Computed values

| Formula | Symmetry | Method | Result |
|---|---|---|---|
| hexagonal CoPdP | No. 189 | PBE | calculated band gap 0.0 eV |
| CoCrO4 | Cmcm | r²SCAN+rVV10 | G 52 GPa; Young's modulus 130 GPa |
| tetragonal RbK₄I₄Br | No. 87 | r²SCAN+rVV10 | V/N 42 A^3/atom |
| tetragonal Rb₂MnBr₄ | No. 139 | PBEsol+DMFT at 600 K | relative spectral weight of the magnetic ions at the poorer edge of that gap 0.0 % |
| triclinic SrSiO₃ | No. 2 | r2SCAN | magnetic moment per atom 0.0 Bohr magnetons per atom |
| monoclinic Cu₂NiSnO₄ | No. 10 | r²SCAN+U | V/N 12 A^3/atom |
| rhombohedral LuScAs₂ | No. 166 | r2SCAN | V/N 22 A^3/atom |
| ScTa3Os2Pt2 | P4/mmm | PBE | mass per unit volume 16.79 g cm⁻³; energy relative to competing phases 86 meV/atom; cohesion energy 7.58 eV atom⁻¹; D(E_F) 0.93 per eV per atom |